Within PW91, cubic SrZrO3 [Pm-3m] (remark: doubtful: it includes the strain energy of another functional's geometry) is found to have a ΔE_f of -3.44 eV atom⁻¹. In experiments on SrZrO3 (Pnma), the formation enthalpy is -3.686 eV/atom (298 K).